Compound & Space group & System & Method & Remark & Result \\
\hline
face-centered cubic Au & - & Au-vacancy-assisted migration of Au-site Re, path: the lowest for long-range travel & DFT (PBEsol) & this method missed its lab check & migration barrier at a hydrostatic volume change of -1.5% 1.809 eV; migration barrier at a hydrostatic volume change of +1.5% 1.660 eV; migration barrier at +2% biaxial strain in the (111) plane in the most favourable orientation 1.712 eV; migration barrier at -1% strain under uniaxial stress along [100] in the most favourable orientation 1.708 eV; migration barrier at +1% strain under uniaxial stress along [100] in the most favourable orientation 1.663 eV \\
fcc Ag & - & Ag-vacancy-assisted migration of Ag-site Cr, path: the lowest for long-range travel & DFT (PBEsol) & a rival form or path lies close; this method missed its lab check & migration barrier at a hydrostatic volume change of -1.5% 0.842 eV; migration barrier at a hydrostatic volume change of +1.5% 0.779 eV; migration barrier at -2% biaxial strain in the (111) plane in the most favourable orientation 0.846 eV; migration barrier at +2% biaxial strain in the (111) plane in the most favourable orientation 0.726 eV; migration barrier at -1% strain under uniaxial stress along [100] in the most favourable orientation 0.785 eV; migration barrier at +1% strain under uniaxial stress along [100] in the most favourable orientation 0.753 eV \\
anatase TiO₂ & I4₁/amd & La hopping between interstitial positions, path: the lowest for long-range travel within one plane, charge +3 & r2SCAN meta-GGA & a rival form or path lies close; it may have changed its form; not checked against measurements & migration barrier at a hydrostatic volume change of -1.5% 1.263 eV; migration barrier at -2% biaxial strain in the (001) plane 1.397 eV; migration barrier at +2% biaxial strain in the (001) plane 1.380 eV \\
cubic MgO & Fm3̄m & Mn hopping between interstitial positions, path: the lowest for long-range travel, charge +2 & r2SCAN meta-GGA & a rival form or path lies close; the supercell may bias an open shell's anisotropy; not checked against measurements & migration barrier at a hydrostatic volume change of -1.5% 0.677 eV; migration barrier at a hydrostatic volume change of +1.5% 0.668 eV; migration barrier at -2% biaxial strain in the (001) plane in the most favourable orientation 0.547 eV; migration barrier at +2% biaxial strain in the (001) plane in the most favourable orientation 0.330 eV; migration barrier at -1% strain under uniaxial stress along [110] in the most favourable orientation 0.618 eV; migration barrier at +1% strain under uniaxial stress along [110] in the most favourable orientation 0.539 eV \\
zinc-blende ZnS & F4̄3m & Ru hopping between interstitial positions, path: the lowest for long-range travel, charge 0 & r2SCAN meta-GGA & not checked against measurements & migration barrier at a hydrostatic volume change of -1.5% 0.716 eV; migration barrier at a hydrostatic volume change of +1.5% 0.596 eV; migration barrier at -2% biaxial strain in the (001) plane in the most favourable orientation 0.671 eV; migration barrier at +2% biaxial strain in the (001) plane in the most favourable orientation 0.569 eV; migration barrier at -1% strain under uniaxial stress along [110] in the most favourable orientation 0.644 eV; migration barrier at +1% strain under uniaxial stress along [110] in the most favourable orientation 0.609 eV \\
theta-Al₂O₃ & - & K hopping between interstitial positions, path: the lowest for long-range travel along one line, charge +1 & r2SCAN meta-GGA & a rival form or path lies close; not checked against measurements & migration barrier at a hydrostatic volume change of -1.5% 0.790 eV; migration barrier at a hydrostatic volume change of +1.5% 0.709 eV; migration barrier at -2% biaxial strain in the (001) plane 1.543 eV; migration barrier at +2% biaxial strain in the (001) plane 0.087 eV; migration barrier at -1% strain under uniaxial stress along [100] 0.872 eV; migration barrier at +1% strain under uniaxial stress along [100] 0.621 eV \\
zircon-type ZrSiO₄ & - & Ga hopping between interstitial positions, path: the lowest for long-range travel along one line, charge +3 & r2SCAN meta-GGA & not checked against measurements & migration barrier at a hydrostatic volume change of -1.5% 0.323 eV; migration barrier at a hydrostatic volume change of +1.5% 0.250 eV; migration barrier at -2% biaxial strain in the (001) plane 0.403 eV; migration barrier at +2% biaxial strain in the (001) plane 0.180 eV; migration barrier at -1% strain under uniaxial stress along [100] in the most favourable orientation 0.365 eV; migration barrier at +1% strain under uniaxial stress along [100] in the most favourable orientation 0.313 eV \\
c-BN & - & K hopping between interstitial positions, path: the lowest for long-range travel, charge +1 & r2SCAN meta-GGA & a rival form or path lies close; not checked against measurements & migration barrier at a hydrostatic volume change of -1.5% 1.547 eV; migration barrier at a hydrostatic volume change of +1.5% 1.385 eV; migration barrier at -2% biaxial strain in the (001) plane in the most favourable orientation 1.496 eV; migration barrier at +2% biaxial strain in the (001) plane in the most favourable orientation 1.232 eV; migration barrier at -1% strain under uniaxial stress along [110] in the most favourable orientation 1.557 eV; migration barrier at +1% strain under uniaxial stress along [110] in the most favourable orientation 1.461 eV \\
zinc-blende GaP & F-43m & As migration by the vacancy mechanism, path: the lowest for long-range travel, on P's site, paired with a vacancy of P, charge +1 & r2SCAN meta-GGA & a rival form or path lies close; not checked against measurements & migration barrier at a hydrostatic volume change of -1.5% 2.894 eV; migration barrier at a hydrostatic volume change of +1.5% 2.814 eV; migration barrier at -2% biaxial strain in the (001) plane in the most favourable orientation 2.499 eV; migration barrier at +2% biaxial strain in the (001) plane in the most favourable orientation 2.570 eV; migration barrier at -1% strain under uniaxial stress along [110] in the most favourable orientation 2.792 eV; migration barrier at +1% strain under uniaxial stress along [110] in the most favourable orientation 2.774 eV \\
rhombohedral AlLaO₃ & - & Li hopping between interstitial positions, path: the lowest for long-range travel, charge +1 & r2SCAN meta-GGA & rough, as the host's stress is far from linear; depends on the cell's size; not checked against measurements & migration barrier at a hydrostatic volume change of -1.5% 0.764 eV; migration barrier at a hydrostatic volume change of +1.5% 0.658 eV; migration barrier at +2% biaxial strain in the (001) plane 0.421 eV \\